Computed values

According to HSE06-D3(BJ)//r²SCAN+rVV10, the reaction Hf* + CH3SH(g) → Hf(SCH3)* + H* (on O) at a top Hf atom (originally bonded to 6 O) on m-HfO₂(1̄11), clean surface (cell area 1.31 nm²) (remark: not checked against measurements) has a ΔE of ligand uptake of -2.03 eV. At the RPBE//r²SCAN+rVV10 level, the reaction Hf(acnac)* + Hacnac(g) → Hf(acnac)2* + H* (on O) (acnac = 4-iminopent-2-en-2-olate) at a top Hf atom (originally bonded to 6 O) on m-HfO₂(1̄11), clean surface (cell area 1.31 nm²) (remark: not checked against measurements; a state may be metastable) shows a ΔE of ligand uptake of -0.03 eV.